Calculated properties

| Compound | Case | Functional | Remark | Result |
|---|---|---|---|---|
| amorphous InGaZnO4 of low density (5.24 g/cm³) | O atom (bonded to 2 In and 1 Ga; 2.18 Å from the defect) at an O vacancy (charge 0; the missing O was bonded to 1 In, 1 Ga and 1 Zn; nearest metals Ga at 1.4 Å, Zn at 1.8 Å, In at 2.2 Å, Zn at 3.0 Å and In at 3.5 Å) | LAK on r2SCAN geometries | such values missed their lab check; a learned potential made the glass | nuclear quadrupole coupling constant C_Q of ¹⁷O 3.49 MHz |
| amorphous 2:2:1 indium-gallium-zinc oxide | O atom (bonded to 2 In and 1 Ga at 1.87 to 2.09 Å), defect-free, quenched sample 6 | DFT (r2SCAN) | such values missed their lab check; a learned potential made the glass | nuclear quadrupole coupling constant C_Q of ¹⁷O 3.77 MHz; η (EFG) 0.54 |
| amorphous 2:1:3 indium-gallium-zinc oxide | O atom (bonded to 2 In and 1 Ga at 1.85 to 2.24 Å), defect-free, quenched sample 2 | LAK on r2SCAN geometries | such values missed their lab check; a learned potential made the glass | nuclear quadrupole coupling constant C_Q of ¹⁷O 4.36 MHz |
| amorphous 1:1:4 indium-gallium-zinc oxide | O atom (bonded to 1 In and 2 Ga; 2.36 Å from the defect) at interstitial H (charge -1; as a hydroxyl; nearest metals Zn at 2.4 Å, Zn at 2.4 Å, Ga at 3.1 Å, In at 3.4 Å and Ga at 3.4 Å) | LAK on r2SCAN geometries | such values missed their lab check; a learned potential made the glass; metals trap two of the electrons, and in HSE06 such forms are almost never as stable as charge +1 | nuclear quadrupole coupling constant C_Q of ¹⁷O 4.12 MHz |
| amorphous In-Ga oxide (In:Ga = 2:1) | O atom (bonded to 2 In and 1 Ga at 1.83 to 2.30 Å), defect-free, quenched sample 1 | r2SCAN with semicore states | such values missed their lab check; a learned potential made the glass | nuclear quadrupole coupling constant C_Q of ¹⁷O 5.24 MHz |
| amorphous 2:3:1 indium-gallium-zinc oxide | O atom (bonded to 1 Ga and 3 Zn at 1.83 to 2.19 Å), defect-free, quenched sample 2 | HSE06 on r2SCAN geometries | such values missed their lab check; a learned potential made the glass; the sign means little, as η is near 1 | nuclear quadrupole coupling constant C_Q of ¹⁷O -2.63 MHz |
| amorphous In-Zn-O with In:Zn = 2:1 | O atom (bonded to 2 In and 1 Zn; to 2 In and 2 Zn without the defect; 2.07 Å from the defect) at interstitial H (charge +1; as a hydroxyl; nearest metals In at 2.6 Å, In at 2.6 Å, Zn at 2.7 Å, Zn at 2.8 Å and Zn at 3.0 Å) | HSE06 on r2SCAN geometries | such values missed their lab check; a learned potential made the glass; includes a lasting rearrangement of the glass | nuclear quadrupole coupling constant C_Q of ¹⁷O 3.32 MHz |
| amorphous In-Ga-O with In:Ga = 1:5 | O atom (bonded to 1 In and 2 Ga; 2.46 Å from the defect) at an O vacancy holding two H (charge +2; as one H on metal and a hydroxyl; the missing O was bonded to 1 In and 3 Ga; nearest metals Ga at 1.9 Å, Ga at 2.2 Å, Ga at 2.3 Å, In at 2.5 Å and Ga at 3.6 Å) | LAK on r2SCAN geometries | such values missed their lab check; a learned potential made the glass | nuclear quadrupole coupling constant C_Q of ¹⁷O 4.78 MHz |
| amorphous Ga-Zn oxide (Ga:Zn = 5:1) | O atom (bonded to 3 Ga and 1 Zn at 1.92 to 2.03 Å), defect-free, quenched sample 1 | HSE06 on r2SCAN geometries | such values missed their lab check; a learned potential made the glass | nuclear quadrupole coupling constant C_Q of ¹⁷O 1.75 MHz |
| amorphous In-Ga-Zn oxide (In:Ga:Zn = 1:3:6) | O atom (bonded to 1 Ga and 3 Zn; 3.76 Å from the defect) at interstitial H (charge +1; as a hydroxyl; nearest metals Ga at 2.4 Å, In at 2.6 Å, In at 2.6 Å, Zn at 2.7 Å and Zn at 2.9 Å) | DFT (r2SCAN) | such values missed their lab check; a learned potential made the glass | nuclear quadrupole coupling constant C_Q of ¹⁷O -2.25 MHz; η (EFG) 0.59 |
| amorphous 3:1:2 indium-gallium-zinc oxide | O atom (bonded to 2 In and 2 Zn; 3.60 Å from the defect) at interstitial H (charge -1; as H on metal; nearest metals Ga at 1.6 Å, In at 2.2 Å, Zn at 3.2 Å, Zn at 3.3 Å and Zn at 3.3 Å) | DFT (r2SCAN) | such values missed their lab check; a learned potential made the glass; usually not the lowest form at this charge | nuclear quadrupole coupling constant C_Q of ¹⁷O 2.55 MHz; η (EFG) 0.09 |
| amorphous Ga-Zn-O with Ga:Zn = 1:1 | O atom (bonded to 3 Ga; 2.89 Å from the defect) at interstitial H (charge +1; as a hydroxyl; nearest metals Ga at 2.2 Å, Zn at 2.4 Å, Zn at 2.5 Å, Zn at 2.6 Å and Ga at 2.7 Å) | LAK on r2SCAN geometries | such values missed their lab check; a learned potential made the glass | nuclear quadrupole coupling constant C_Q of ¹⁷O 5.70 MHz |
| In₂O₃ in the amorphous state | O atom (bonded to 3 In at 2.11 to 2.14 Å), defect-free, quenched sample 2 | HSE06 on r2SCAN geometries | such values missed their lab check; a learned potential made the glass | nuclear quadrupole coupling constant C_Q of ¹⁷O 5.24 MHz |
| amorphous In-Zn-O with In:Zn = 1:1 | O atom (bonded to 2 In and 2 Zn; 3.37 Å from the defect) at an O vacancy (charge 0; the missing O was bonded to 1 In and 3 Zn; nearest metals In at 1.7 Å, Zn at 1.7 Å, Zn at 1.7 Å, Zn at 2.6 Å and Zn at 3.3 Å) | HSE06 on r2SCAN geometries | such values missed their lab check; a learned potential made the glass | nuclear quadrupole coupling constant C_Q of ¹⁷O 2.70 MHz |
| amorphous 1:4:1 indium-gallium-zinc oxide | O atom (bonded to 2 Ga and 1 Zn at 1.87 to 2.04 Å), defect-free, quenched sample 2 | DFT (r2SCAN) | such values missed their lab check; a learned potential made the glass | nuclear quadrupole coupling constant C_Q of ¹⁷O 5.78 MHz; η (EFG) 0.27 |
| amorphous In-Zn-O with In:Zn = 1:3 | O atom (bonded to 1 In and 3 Zn; 3.67 Å from the defect) at an O vacancy (charge +2; the missing O was bonded to 4 In; nearest metals In at 2.2 Å, In at 2.5 Å, In at 2.6 Å, In at 2.6 Å and Zn at 2.9 Å) | DFT (r2SCAN) | such values missed their lab check; a learned potential made the glass | nuclear quadrupole coupling constant C_Q of ¹⁷O -2.44 MHz; η (EFG) 0.79 |
| amorphous 1:3:2 indium-gallium-zinc oxide | O atom (bonded to 1 In, 2 Ga and 1 Zn; 2.79 Å from the defect) at interstitial H (charge -1; as H on metal; nearest metals In at 1.8 Å, Ga at 2.7 Å, Ga at 2.7 Å, Zn at 2.8 Å and Zn at 2.9 Å) | DFT (r2SCAN) | such values missed their lab check; a learned potential made the glass; usually not the lowest form at this charge | nuclear quadrupole coupling constant C_Q of ¹⁷O -2.31 MHz; η (EFG) 0.31 |
| amorphous In-Ga-O with In:Ga = 3:1 | O atom (bonded to 2 In and 1 Ga; to 3 In and 1 Ga without the defect; 2.39 Å from the defect) at an O vacancy (charge 0; the missing O was bonded to 4 In; nearest metals In at 1.9 Å, In at 2.1 Å, In at 2.3 Å, In at 3.0 Å and Ga at 3.2 Å) | LAK on r2SCAN geometries | such values missed their lab check; a learned potential made the glass; it may ionize in a larger cell | nuclear quadrupole coupling constant C_Q of ¹⁷O 3.90 MHz |
| amorphous 4:1:1 indium-gallium-zinc oxide | O atom (bonded to 4 In at 2.10 to 2.33 Å), defect-free, quenched sample 2 | DFT (r2SCAN) | such values missed their lab check; a learned potential made the glass; the sign means little, as η is near 1 | nuclear quadrupole coupling constant C_Q of ¹⁷O 2.30 MHz; η (EFG) 0.92 |
| amorphous In-Ga-Zn oxide (In:Ga:Zn = 4:2:3) | O atom (bonded to 3 In; 3.10 Å from the defect) at interstitial H (charge -1; as H on metal; nearest metals In at 1.9 Å, In at 2.1 Å, In at 3.0 Å, Zn at 3.3 Å and Ga at 3.6 Å) | DFT (r2SCAN) | such values missed their lab check; a learned potential made the glass; usually not the lowest form at this charge | nuclear quadrupole coupling constant C_Q of ¹⁷O 5.05 MHz; η (EFG) 0.17 |
| Ga₂O₃ in the amorphous state | O atom (bonded to 3 Ga at 1.80 to 1.92 Å) (the lower in coupling of 2 such), defect-free, quenched sample 2 | DFT (r2SCAN) | such values missed their lab check; a learned potential made the glass | nuclear quadrupole coupling constant C_Q of ¹⁷O 4.31 MHz; η (EFG) 0.14 |
| amorphous 10:1:1 indium-gallium-zinc oxide | O atom (bonded to 4 In; 3.94 Å from the defect) at interstitial H (charge -1; as H on metal; nearest metals In at 1.9 Å, In at 2.3 Å, In at 2.9 Å, Ga at 3.1 Å and Ga at 3.4 Å) | HSE06 on r2SCAN geometries | such values missed their lab check; a learned potential made the glass; usually not the lowest form at this charge | nuclear quadrupole coupling constant C_Q of ¹⁷O 1.58 MHz |
| amorphous 2:1:1 indium-gallium-zinc oxide | O atom (bonded to 2 In and 1 Zn at 1.91 to 2.09 Å), defect-free, quenched sample 7 | LAK on r2SCAN geometries | such values missed their lab check; a learned potential made the glass | nuclear quadrupole coupling constant C_Q of ¹⁷O 4.02 MHz |
| amorphous 1:2:1 indium-gallium-zinc oxide | O atom (bonded to 1 In, 1 Ga and 1 Zn; 3.12 Å from the defect) at interstitial H (charge -1; as H on metal; nearest metals Zn at 1.7 Å, In at 2.0 Å, In at 2.6 Å, Zn at 3.0 Å and Ga at 3.1 Å) | HSE06 on r2SCAN geometries | such values missed their lab check; a learned potential made the glass; usually not the lowest form at this charge | nuclear quadrupole coupling constant C_Q of ¹⁷O 3.97 MHz |